Computed values

1. substitutional Y on the Ta site in amorphous TaC, unweighted average over sites: PBEsol on r2SCAN geometries (remark: not checked against measurements; a learned potential made the glass; some hops end in hardly any well; sites were chosen for an easy hop of the host's atom) ΔE‡ for the hop into a neighboring Ta vacancy 0.46 eV